## Sb2CrS6 (C2/m)
r2SCAN meta-GGA results
total magnetic moment per atom: 0.27 μB/atom